First-principles data

Q: What does r²SCAN-D4//ωB97X-D3(BJ) give for the gas-phase dissociative electron attachment e⁻ + Si(CF3)Cl → Si(CF3)⁻ + Cl (remark: not checked against measurements)?
A: The reaction threshold energy from thermochemistry at 0 K is 2.41 eV.